Task: estimate the GAM result for the CdS(11$\bar{2}$0) surface in R3m (film thickness 4.1 Å).
Answer: valence band maximum below the vacuum level 6.14 eV
In the lab, CdS (phase not stated) shows an ionisation energy of 7.26 eV (photothreshold).